Crystal & System & Method & Remark & Result \\
\hline
hydrogenated amorphous silicon nitride (SiN:H) with 20% H (modelled as Si44N62H26) & one NH3 molecule, at one cell's bottleneck, in a ring of 7 Si and 7 N atoms, centred 1.45 Å from the nearest atom of the undisturbed glass, closest contact H to H 1.67 Å, at the transition state & r2SCAN+rVV10 & the glass is a bond-switching model; bonds of the glass change; for the intact gas, which may also react with the glass; a lower path may be missing & harmonic vibrational frequency of the guest's highest mode with the glass atoms frozen 3620 cm^-1; 2nd highest harmonic vibrational wavenumber of the guest in the rigid glass 3530 cm^-1; 3rd highest guest harmonic frequency in the frozen-host approximation 3410 cm^-1; 4th highest guest harmonic frequency in the frozen-host approximation 1680 cm^-1; 5th highest guest harmonic frequency in the frozen-host approximation 1600 cm^-1; 6th highest guest harmonic frequency in the frozen-host approximation 1180 cm^-1 \\
wurtzite AlN alloyed with Lu at 16.7% of the cation sites & (0001) film at +1% biaxial strain, one quasi-random Al40Lu8N48 cell, single domain & r2SCAN+rVV10 & not checked against measurements & piezoelectric coefficient e$_{33}$ 2.09 C/m²; piezoelectric coefficient e$_{31}$ -0.66 C/m²; piezoelectric coefficient e$_{15}$ -0.25 C/m²; effective piezoelectric stress coefficient e$_{31}$,f of a clamped film -1.59 C/m² \\
polar Pca2₁ orthorhombic Hf$_{0.5}$Zr$_{0.5}$O$_{2}$ & (011) film at -3% biaxial strain, one quasi-random Hf16Zr16O64 cell, single domain, axis 1 the long one and 3 along the polarization as counted from fluorite & DFT (PBEsol) & not checked against measurements & stiffness matrix element C44 80 GPa; stiffness matrix element C55 97 GPa; stiffness matrix element C66 141 GPa \\
stack of α-In2Se3-type Ga2Se3 (fourfold side up), α-In2Se3-type Ga2Se3 (fourfold side up) and α-In2Se3-type Ga2Se3 (fourfold side down) (bottom to top) in AcBbA BaCcB CaAbC stacking & sites lettered from the bottom, anions in capitals & HSE06 on r2SCAN+rVV10 geometries & not checked against measurements & theoretical band gap E$_{g}$ 0.39 eV \\